[r2SCAN+rVV10 with HSE06 band edges] MgO (100) (Fm-3m)/Sb2Se3 (101) (Pnma): valence band offset E_v(MgO) − E_v(Sb2Se3) = -0.298 eV, conduction band offset E_c(MgO) − E_c(Sb2Se3) = 5.05 eV